Computed values

With HSE06, we obtain for Mg on Si's site next to interstitial Na in α-quartz SiO2 (space group P3221) (in its lowest form at each charge) (remark: not checked against measurements) a lowest principal elastic dipole moment at charge -1 and EF = Ev (positive sign: defect expands the lattice) of 2.4 eV, an intermediate principal double-force moment of the defect (elastic dipole, positive = expansive), charge -1, Fermi level at the top of the valence band of 3.9 eV and a largest eigenvalue of the defect force-dipole tensor at charge -1, with the Fermi level at the valence band edge (positive when the defect expands the lattice) of 13.7 eV.

With HSEsol, we obtain for Pd on Sn's site in rutile SnO2 (space group P42/mnm) (in its lowest form at each charge) (remark: not checked against measurements) a lowest eigenvalue of the elastic dipole tensor in charge state 0 (positive for lattice expansion) of -7.5 eV, an intermediate eigenvalue of the elastic dipole tensor in charge state 0 (positive for lattice expansion) of -7.0 eV and a largest principal value of the elastic dipole tensor in charge state 0 (positive for lattice expansion) of -5.9 eV.